Simulation summary

formula & space group & case & functional & remark & A(¹¹B) principal value (smallest in magnitude) [MHz] & middle ¹¹B hyperfine tensor eigenvalue (ordered by magnitude) [MHz] & ¹¹B hyperfine tensor eigenvalue of largest magnitude [MHz] & core polarisation term of the ¹¹B isotropic HFCC [MHz] \\
\hline
BN & F-43m & O on N's site next to a vacancy of B, charge 0, spin 1, about C3v symmetry, nucleus: B with 4 N at 1.56 Å, 2.88 Å from the atom with the most spin, mean of 6 alike & HSE06 hybrid DFT & in a test radical the isotropic part was over 25% off the all-electron value & -0.23 & -1.26 & -1.40 & 0.10 \\